{"formula": "amorphous Zr41Si11N48", "xc": "r²SCAN", "remark": "not checked against measurements; a learned potential made the glass; so fast a quench may leave fewer than a real film has", "mean number of N neighbors of a Si atom (within 2.2 Å)": 1.2}